Simulation summary

crystal; space group; case; functional; remark; result
altaite (PbTe); -; hydrogen at an interstitial site; r2SCAN+rVV10 with HSE06 band edges; -; "transition level ε(+1/−1) measured from the VBM 0.74 eV; transition level ε(+1/−1) measured down from the CBM 0.41 eV"
ferroelectric orthorhombic HfO2; -; silicon atom occupying a hafnium lattice site adjacent to a missing hafnium atom; r²SCAN; "the host may rearrange around Si_Hf–v_Hf(0); the host may rearrange around Si_Hf–v_Hf(-2)"; transition level ε(0/−2) measured from the VBM 0.94 eV
tetragonal ZrO2; -; vanadium atom occupying a zirconium lattice site; r2SCAN with HSE06 band edges; further charges may be stable; "transition level ε(+1/0) measured from the VBM 2.86 eV; donor ionization energy (+1/0) 2.85 eV; acceptor ionization energy (0/−1) 3.08 eV; transition level ε(0/−1) measured down from the CBM 2.63 eV; transition level ε(−1/−2) measured from the VBM 5.01 eV; transition level ε(−1/−2) measured down from the CBM 0.70 eV"
BaAgAs; No. 194; lanthanum atom occupying a barium lattice site; DD-RSH-CAM; -; "transition level ε(+1/0) measured from the VBM 0.70 eV; donor ionization energy (+1/0) 0.00 eV"